Calculated properties

| compound | symmetry | functional | result |
|---|---|---|---|
| SrV$_{4}$O$_{10}$ | P-1, #2 | r²SCAN+rVV10 | density 3.97 g/cm³; energy above competing phases -2 meV/atom; cohesive energy 6.14 eV/atom |
| RhHf7(P2O7)8 | P1 | DFT-r2SCAN | density 4.02 g/cm³; energy above competing phases 8 meV/atom; cohesive energy 6.04 eV/atom |
| LuMoO4 | C2/c | r²SCAN+U | density 7.90 g/cm³; energy above competing phases -13 meV/atom |
| Ba6Ga2O8(O2) | I4/m | DFT-r2SCAN | density 5.79 g/cm³; energy above competing phases 28 meV/atom; cohesive energy 5.10 eV/atom |